First-principles data

transition-state theory on HSE06-D3(BJ)//r2SCAN+rVV10 with a ωB97M-V cluster correction predicts that the reaction O-WCl5* + NH3 → O-WCl4(NH2)* + HCl (co-reactant's ligand exchange; following O-H* + WCl6 → O-WCl5* + HCl; the grafted W is bonded to one O of the surface) on α-cristobalite SiO2(101) with 4.9 single silanols per nm² (1.63 nm² cell) (remark: r2SCAN+rVV10 missed its lab check on barriers; this method's largest rise lies between other states) has a common logarithm of the reaction rate in s⁻¹ per open site under 1 Torr of reactant gas at 100 °C of -3.1, a common logarithm of the reaction rate in s⁻¹ per open site under 1 Torr of reactant gas at 200 °C of -1.9, a common logarithm of the reaction rate in s⁻¹ per open site under 1 Torr of reactant gas at 300 °C of -1.1, a common logarithm of the reaction rate in s⁻¹ per open site under 1 Torr of reactant gas at 400 °C of -0.5, a log10(kf/s⁻¹) at 100 °C starting from the adsorbed pre-reaction complex of -0.7 and a log10(kf/s⁻¹) at 200 °C starting from the adsorbed pre-reaction complex of 2.1.
DD-RSH-CAM predicts that interstitial K in MgAl2O4 spinel [Fd-3m] (remark: this charge state isn't settled) has a shortest K–O bond length, q = +1 of 2.09 Å and a shortest K–O bond length, q = -1 of 2.21 Å.